DFT results

r²SCAN+rVV10 run on Nb₅SiSb₂ (I4/mcm, tetragonal), (1 0 0) surface finished: E_vac − E_F = 4.19 eV
HSE06 run on SnO₄ (I4₁/amd, tetragonal) finished: calculated smallest direct gap = 3.32 eV, calculated band-gap energy (incl. SOC) = 3.30 eV
r2SCAN run on HgSi32C32 (P-3m1) finished: volume per atom = 10.6 Å³/atom
r²SCAN+rVV10 run on CdSb₂ (P2₁/c, monoclinic), (1 1 0) surface finished: surface formation energy = 0.36 J/m^2